Computed values

r²SCAN+rVV10 gives the HfSi₂(010) (Cmcm)/SrY₂O₄(001) (Pnma) interface (remark: this method failed a lab check: work of separation) a work of separation (WoS) of 1.50 J/m². r²SCAN+rVV10 predicts that the Ba₂PCl(101̄4) (R3̄m)/BaAgSb(101̄0) (P6₃/mmc) interface has a work of separation (WoS) of 0.813 J/m², a closest atomic contact across the interface of 2.43 Å and an interface dipole of -0.841 eV. r²SCAN+rVV10 predicts that Fm-3m TbAs(100) on C2/m CuAl(001) has a work of separation (WoS) of 1.73 J/m², a closest atomic contact across the interface of 2.53 Å and a Φ(TbAs) − Φ(CuAl) of -0.518 eV. r²SCAN with HSE06 band edges predicts that Mo on In2AsP(110) (remark: this method failed a lab check: a barrier's change between two contacts on one III–V crystal; this method failed a lab check: a barrier's change between two nitrides or other such compounds on Si or Ge) has an n-type barrier height of -0.158 eV and a p-type barrier height of 0.908 eV.